r2SCAN meta-GGA run on InGaZnO4 (amorphous), Zn atom (bonded to 4 O; 3.62 Å from the defect) at interstitial H (charge -1; as a hydroxyl; nearest metals Zn at 2.5 Å, Ga at 2.6 Å, Ga at 2.6 Å, Zn at 2.7 Å and In at 3.0 Å) (remark: such values missed their lab check; a learned potential made the glass; it may ionize in a larger cell; metals trap two of the electrons, and in HSE06 such forms are almost never as stable as charge +1; includes a lasting rearrangement of the glass; the sign means little, as η is near 1) finished: nuclear quadrupole coupling constant C_Q of ⁶⁷Zn = 21.5 MHz, EFG tensor asymmetry = 0.95